Computed values

hydroxylated bixbyite Y2O3(111), with 3.1 bridging OH per nm², reaction OH* + MeOH → OMe* + H2O (surface group's replacement), periodic cell with a 1.94 nm² cross section by r2SCAN+rVV10 (remark: charges from the smooth valence density) => effective Bader charge at the TS geometry of the H atom taking part in the reaction 0.66 e
wurtzite ZnO(0001) with a bridging hydroxyl coverage of 5.6 OH/nm², reaction O-H* + In(acac)3 → O-In(acac)2* + Hacac (first ligand exchange), 1.08 nm² slab cell by r2SCAN+rVV10 (remark: crowded by its periodic images; the polar slab has an unscreened field) => Bader atomic charge Q(H) of the reacting atom in the transition-state structure 0.65 e, Bader atomic charge Q(In) of the reacting atom in the transition-state structure 2.02 e
hydroxylated α-Al2O3(0001), with 15.3 bridging OH per nm², reaction O-H* + O-Al(OiPr)2* → (O)2Al(OiPr)* + iPrOH (later ligand exchange; following O-H* + Al(OiPr)3 → O-Al(OiPr)2* + iPrOH; the grafted Al is bonded to one O and two OH of the surface), periodic cell with a 1.37 nm² cross section by r2SCAN+rVV10 (remark: charges from the smooth valence density) => effective Bader charge at the TS geometry of the H atom taking part in the reaction 0.63 e, effective Bader charge at the TS geometry of the Al atom taking part in the reaction 2.50 e